crystal, space group, case, functional, remark, volume [Å³ per atom]
AgAuNiSn, #156, -, HSE06, -, 17.7
NpAu2Ge2, #139, -, HSE06, "not the ground state; doubtful: the cells may be in different spin or electronic states, so their differences needn't come from the stated change", 20.0
Au3Ag6In2, #12, -, r²SCAN, -, 18.1
Si2C3, #74, "(010) biaxial strain, ε = +0.8%", GFN1-xTB (tight binding), -, 11.4